Simulation summary

Sc₂Al₃InN₆ [C2/m] by r2SCAN (remark: doubtful: the cell and its end members may not have kept one structure) -> mixing enthalpy with respect to C2/m Sc₅InN₆ and C2/m Al₅InN₆ 159.5 meV atom⁻¹